Calculated properties

Within r2SCAN, orthorhombic Ir2Mg2Ti (Cmmm) is found to have an interband ε2 (3 eV) of 17 and an interband ε2 (5 eV) of 12.
monoclinic C2Ta2V (C2/m) was studied in r2SCAN, where its interband ε2 (3 eV) equals 15 and its interband ε2 (5 eV) equals 11.
tetragonal OScY2Zr (P4/mmm) was studied in r2SCAN, where its interband ε2 (3 eV) equals 9.7 and its interband ε2 (5 eV) equals 5.7.
Nb4Ir5Al (P4/mmm) was studied in r2SCAN, where its interband ε2 (0.5 eV) equals 56, its interband ε2 (0.75 eV) equals 31, its interband ε2 (1 eV) equals 14, its interband ε2 (1.25 eV) equals 8.0, its interband ε2 (1.5 eV) equals 9.2 and its interband ε2 (2 eV) equals 23.
CrNi2Rh (P4/mmm) was studied in r2SCAN, where its interband ε2 (3 eV) equals 18 and its interband ε2 (5 eV) equals 5.6.
orthorhombic CuPd3Zn (Cmcm) was studied in r2SCAN, where its interband ε2 (3 eV) equals 10 and its interband ε2 (5 eV) equals 5.6.
Within r2SCAN, monoclinic Ga3Ni2Sr2 (C2/m) is found to have an interband ε2 (0.5 eV) of 58, an interband ε2 (0.75 eV) of 31, an interband ε2 (1 eV) of 22, an interband ε2 (1.25 eV) of 19, an interband ε2 (1.5 eV) of 16 and an interband ε2 (2 eV) of 15.
monoclinic Cu3Zn2 (C2/m) was studied in r2SCAN, where its interband ε2 (0.5 eV) equals 25, its interband ε2 (0.75 eV) equals 33, its interband ε2 (1 eV) equals 13, its interband ε2 (1.25 eV) equals 4.9, its interband ε2 (1.5 eV) equals 2.5 and its interband ε2 (2 eV) equals 1.0.
orthorhombic Se2Sn2Te (Immm) was studied in r²SCAN+rVV10, where its interband ε2 (3 eV) equals 15 and its interband ε2 (5 eV) equals 7.6.
tetragonal FePt6V (P4/mmm) was studied in r2SCAN, where its interband ε2 (0.5 eV) equals 59, its interband ε2 (0.75 eV) equals 58, its interband ε2 (1 eV) equals 56, its interband ε2 (1.25 eV) equals 46, its interband ε2 (1.5 eV) equals 53 and its interband ε2 (2 eV) equals 39.
Within r²SCAN+rVV10, Sn4SeS5 (C2/m) is found to have an interband ε2 (3 eV) of 8.4 and an interband ε2 (5 eV) of 10.
Within r2SCAN, tetragonal Ca2Ga4Pt3Sn (P-4m2) is found to have an interband ε2 (3 eV) of 8.0 and an interband ε2 (5 eV) of 6.2.
Within r2SCAN, trigonal Pt2RhSi2Y (P-3m1) is found to have an interband ε2 (3 eV) of 11 and an interband ε2 (5 eV) of 8.1.
Within r2SCAN, cubic AlAuPdZn (F-43m) is found to have an interband ε2 (3 eV) of 11 and an interband ε2 (5 eV) of 5.2.
HfPtZn (P-62m) was studied in r2SCAN, where its interband ε2 (0.5 eV) equals 90, its interband ε2 (0.75 eV) equals 54, its interband ε2 (1 eV) equals 24, its interband ε2 (1.25 eV) equals 17, its interband ε2 (1.5 eV) equals 14 and its interband ε2 (2 eV) equals 19.
Within r2SCAN, hexagonal ordered Mg0.5Zn0.5Ag3 (P-6m2) is found to have an interband ε2 (3 eV) of 2.2 and an interband ε2 (5 eV) of 3.8.